Simulation summary

YPt3B [P4mm, no. 99] by r2SCAN → hyperbolic bandwidth 0.00 eV, average imaginary part of the interband relative permittivity (800–2500 nm) 28